Calculated properties

Task: estimate the r²SCAN+rVV10 with HSE06 band edges result for 1L-PtSeS/1L-Mo<sub>0.75</sub>W<sub>0.25</sub>Te<sub>2</sub> (remark: this method failed a lab check: barrier for holes).
Answer: hole barrier from the lower sheet into the upper 1.569 eV

Task: estimate the r²SCAN+rVV10 result for P63/mmc PtSb(10-10) on P42/mnm TaO2(110).
Answer: work of separation 0.66 J/m², shortest distance across 2.38 Å and contact potential 1.16 eV

Task: estimate the r²SCAN with HSE06 band edges result for Rh<sub>2</sub>Si on Si (111), with interfacial Ba (remark: this method failed its lab check).
Answer: electron barrier 0.55 eV and hole barrier 0.57 eV

Task: estimate the r²SCAN+rVV10 result for a PtO<sub>2</sub> (110)/InSb (110) junction.
Answer: work of separation 2.04 J/m², shortest distance across 2.12 Å and interface dipole 2.75 eV

Q: What does r²SCAN+rVV10 with HSE06 band edges give for CoAl<sub>2</sub>O<sub>4</sub> (110) on a Ba<sub>3</sub>V<sub>2</sub>O<sub>8</sub> (01-12) substrate?
A: The valence offset (film less substrate) is 2.04 eV and the conduction offset (film less substrate) is 1.79 eV.

Q: What does r²SCAN with hybrid band edges give for a-Si<sub>0.9</sub>Y<sub>0.1</sub>O<sub>1.95</sub> on a 4H-SiC substrate (remark: a learned potential made the glass; this method failed a lab check: barrier for electrons)?
A: The electron barrier is 2.963 eV.

Q: What does r²SCAN+rVV10 give for a Be<sub>2</sub>C (111)/ScN (100) junction?
A: The work of separation is 1.21 J/m², the shortest distance across is 1.67 Å and the interface dipole is 0.43 eV.

Task: estimate the r2SCAN meta-GGA result for amorphous AlTaO4 on GaAs (remark: a learned potential made the glass; this method failed its lab check).
Answer: insulator density 5.260 g/cm³ and insulator's optical permittivity 3.216

Q: What does r2SCAN meta-GGA give for TiSi on Si (111), with interfacial Ga?
A: The interface energy is 1.25 J/m².

Task: estimate the r2SCAN meta-GGA result for ZrSi on Ga2AsSb(001).
Answer: interface energy 0.60 J/m²

Task: estimate the r2SCAN meta-GGA result for Zr<sub>5</sub>Ge<sub>3</sub> on AlN (0001).
Answer: interface energy 2.13 J/m²

Q: What does r2SCAN meta-GGA give for NiZn on InAs (100)?
A: The interface energy is 0.98 J/m².

Q: What does r²SCAN with HSE06 band edges give for TaRu on GaSb(001) (remark: this method failed its lab check)?
A: The electron barrier is 0.25 eV and the hole barrier is 0.28 eV.

Task: estimate the r²SCAN+rVV10 with HSE06 band edges result for W(110) on NaTaO3(120) (orthorhombic perovskite structure).
Answer: electron barrier 0.13 eV

Q: What does r²SCAN+rVV10 with HSE06 band edges give for F-43m ZrCoBi(110) on R-3m NaHF2(11-20)?
A: The valence offset (film less substrate) is 6.60 eV and the conduction offset (film less substrate) is -1.51 eV.

Task: estimate the r²SCAN+rVV10 result for a TiB (001)/ZnSnSb<sub>2</sub> (100) junction (remark: this method failed a lab check: work of separation).
Answer: work of separation 2.36 J/m²